Simulation summary

trigonal Ti$_2$VCN$_2$ (P-3m1), [0001] axis strained uniaxially by -0.8% | optB88-vdW (remark: doubtful) | theoretical band gap 0.00 eV
rhombohedral GeSi$_5$N$_8$ (R-3m), -3% biaxial strain parallel to (0001), zero out-of-plane strain | HSE06@PBE | theoretical smallest direct gap 4.110 eV
GeBi2Se2Te2 (R3m) | r2SCAN0 (remark: doubtful) | theoretical smallest direct gap 0.607 eV
tetragonal CaGa$_2$Se$_4$ (I-4) | PET-OMAD-S (machine-learned potential) | E$_{form}$ -0.94 eV/atom
wurtzite CdSe, +3% [0001] uniaxial strain, lateral dimensions fixed | DFT (PBEsol) | lowest optical-branch frequency at the BZ center (negative for an imaginary mode) 36.74 1/cm
monoclinic CrNiAs$_2$Se$_6$ (C2), at a pressure of 4 GPa | rev-vdW-DF2 | length of lattice vector a 6.390 angstrom | unit cell dimension b 11.03 angstrom | lattice parameter c 6.071 angstrom | density ρ 6.036 g cm⁻³ | mean nearest-neighbour (NN) spacing 2.431 angstrom | shortest Ni–neighbor distance in the first coordination shell 2.389 angstrom
hexagonal InGa$_2$Sb$_3$ (P6$_3$mc) | DFT (PBE) | lowest optical-branch frequency at the BZ center (negative for an imaginary mode) 24.79 1/cm
hexagonal WMoS$_2$Se$_2$ (P-6m2) | GFN1-xTB (tight binding) | bulk modulus K 54 GPa
Ga₄TeSeS₂, 2D form, under an in-plane biaxial strain of +4% | DFT-LDA | E$_{strained}$ − E$_{unstrained}$ 26.69 meV/atom | avg. in-plane σ$_{2D}$ (tension > 0) 3.274 N/m
NbCoPb (F-43m), +4.5% biaxial strain in the (110) plane | GW (G₀W₀@PBE) | theoretical smallest direct gap 1.272 eV
Ba2BiTaO6 (R-3), +2% biaxial strain in the (0001) plane | DFT-LDA (remark: doubtful) | directionally averaged hole effective mass (harmonic mean) 0.466 m_e
trigonal Sc$_5$GaN$_6$ (P-3m1) | DFT (PBEsol) | lowest optical-branch frequency at the BZ center (negative for an imaginary mode) 93.80 1/cm